We ran MACE-MPA-0 (machine-learned potential) on Cd2MgO4Zn [Pm] (biaxially strained by +3.6% in the (001) plane) and found that its volume is 15 Å3/atom.
When Na3SbO4 [P-43n] (+2% biaxial strain in the (111) plane) is calculated with r²SCAN, the unit-cell parameter a is 6.215 angstrom, the theoretical density is 3.531 g/cc, the average nearest-neighbor distance is 2.059 angstrom, the minimum distance from Sb to its nearest neighbors is 1.892 angstrom and the distance from antimony to the furthest atom in its first coordination sphere is 1.894 angstrom.
We ran GGA-PBEsol on AuIn4 [C2/m] (biaxially strained by +1% in the (100) plane) and found that its computed electronic band gap is 0.0 eV.
When Al3Ga2N6Sc [P3m1] is calculated with r²SCAN, the Debye temperature Θ_D from the average sound velocity is 693.1 K.
We ran GGA-PBEsol on C3N3Nb2Zr4 [P-3m1] (+3.6% [11-20] uniaxial strain, lateral dimensions fixed) and found that its average nearest-neighbor distance is 2.260 angstrom, its minimum distance from C to its nearest neighbors is 2.220 angstrom and its distance from carbon to the furthest atom in its first coordination sphere is 2.325 angstrom.
We ran GGA-PBE on Na2NbO6Ta [Amm2] and found that its distance from tantalum to the furthest atom in its first coordination sphere is 2.076 angstrom.
When SSeSn [C2/m] ([010] axis strained uniaxially by -2.25%) is calculated with PBE+D3(BJ), the distance from selenium to the furthest atom in its first coordination sphere is 2.725 angstrom and the mean transverse strain ε_trans is 0.699 %.
We ran GGA-PBEsol on Ge2TiV [Cmmm] and found that its D(E) averaged from about 0.2 eV below to about 0.2 eV above E_F is 0.718 states/eV per atom and its average electron speed at the Fermi level is 3.015 10⁵ m/s.
When Zn2BiNbN4 [Pm] (-1.5% biaxial strain in the (010) plane) is calculated with GGA-PBE, the computed direct gap E_g,dir is 1.120 eV.
We ran revPBE+D3(BJ) on Ba4KOSb3 [I4/mcm] and found that its computed electronic band gap is 1.1 eV.
When Co6FeMn [P4/mmm] (biaxially strained by -1.2% in the (100) plane) is calculated with GGA-PBEsol (remark: doubtful), the electron spin polarization in an energy window around E_F is 36.77 % and the strain energy is -0.116 meV atom⁻¹.
When a sheet of WMoSeTe3 is calculated with GGA-PBEsol, the unit-cell parameter a is 3.430 angstrom, the b is 5.939 angstrom, the average nearest-neighbor distance is 2.613 angstrom and the vertical height h between the lowest and highest atoms is 3.681 angstrom.
We ran GGA-PBE on Ge2Ni3PtSi2 [P4mm] (under biaxial strain of -3% in the (001) plane, other dimensions fixed) (remark: doubtful) and found that its minimum distance from Pt to its nearest neighbors is 2.452 angstrom.
We ran GGA-PBEsol on BiMnNSn [P3m1] (remark: not the ground state) and found that its formation energy from the elements is 0.3 eV atom⁻¹.
When Pb5S2Se3 [R-3m] is calculated with LDA, the formation energy from the elements is -0.7 eV atom⁻¹.
When Ga4TeSe3 [P3m1] (+2.4% biaxial strain in the (0001) plane) is calculated with revPBE+D3(BJ) (remark: doubtful: the gap is so narrow that the bands may be crossed or inverted), the computed direct gap E_g,dir is 0.089 eV.
When AgBr2Na [P3m1] is calculated with HSE06@PBE, the computed direct gap E_g,dir is 3.018 eV.
When PtSe2 [Pa-3] (at 3 gigapascals) is calculated with WC, the computed electronic band gap is 0.0 eV. Experimentally, PtSe2 (1T, P-3m1) has a band gap of 0.62 eV (film, bilayer, scanning tunneling spectroscopy).
When As2CdSn2 [R-3m] is calculated with PET-MAD-S 1.6 (machine-learned potential), the volume is 25 Å3/atom.
We ran GGA-PBEsol on AlB2N2P [Imm2] (-3.6% biaxial strain in the (001) plane) and found that its distance from aluminum to the furthest atom in its first coordination sphere is 1.856 angstrom and its strain perpendicular to the (001) plane is 1.213 %.
When Al7BaGeSr [P4mm] (biaxially strained by +2% in the (001) plane) is calculated with GGA-PBE, the unit-cell parameter a is 4.663 angstrom, the length of lattice vector c is 10.85 angstrom, the theoretical density is 3.422 g/cc, the average nearest-neighbor distance is 2.847 angstrom, the minimum distance from Sr to its nearest neighbors is 3.532 angstrom and the distance from strontium to the furthest atom in its first coordination sphere is 3.544 angstrom.
When MoSi4Ti3 [Pmmm] (biaxially strained by -1.5% in the (010) plane) is calculated with vdW-DF-cx, the D(E) averaged from about 0.2 eV below to about 0.2 eV above E_F is 0.606 states/eV per atom.
We ran GGA-PBE on Cu3F7Na [C2/c] (biaxially strained by -1.5% in the (010) plane) (remark: doubtful) and found that its largest atomic spin magnetic moment is 0.666 Bohr magnetons, its strain energy is 2.753 meV atom⁻¹ and its average in-plane stress (tensile positive) is -1.966 GPa.
When SSeZr [P3m1] ([11-20] axis strained uniaxially by -2.4%) is calculated with GGA-PBEsol (remark: doubtful: the gap is so narrow that the bands may be crossed or inverted), the computed direct gap E_g,dir is 0.919 eV.
When Hf2Nb [P-3m1] is calculated with LDA, the computed electronic band gap is 0.0 eV.
When SiO2 [P6222] (+2.4% biaxial strain in the (10-10) plane) is calculated with BLYP, the computed electronic band gap is 5.5 eV. In experiments on unstrained SiO2 (quartz, P3121), the band gap is 9.0 eV (approximate).
When O8SiSn2W [R3m] is calculated with GGA-PBEsol, the computed direct gap E_g,dir is 2.041 eV.
We ran GGA-PBEsol on GeLi8O6 [R-3] and found that its bulk modulus K is 107 GPa.
When AlB4Sb5 [R3m] is calculated with GGA-PBE, the formation energy from the elements is 0.4 eV atom⁻¹.
When O3Pr2 [P-3m1] is calculated with GGA-PBEsol, the unit-cell parameter a is 3.780 angstrom, the length of lattice vector c is 5.858 angstrom, the theoretical density is 7.554 g/cc and the average nearest-neighbor distance is 2.342 angstrom. In the lab, O3Pr2 (P-3m1) shows a = 3.851, c = 5.996 Å (hexagonal La2O3 type) and a density of 7.07 g/cm³ (hexagonal, printed as relative density).
When RbAgCl2 [P-3m1] is calculated with GGA-PBE, the average electron effective mass is 0.37 m_0.
When Au2GaO4Sc [P-3m1] is calculated with r2SCAN+D3(BJ), the Hill shear modulus is 50.05 GPa, the modulus of elasticity (Hill average) is 136.4 GPa, the second-order elastic constant C11 is 233.2 GPa, the second-order elastic constant C12 is 93.61 GPa and the second-order elastic constant C13 is 116.4 GPa.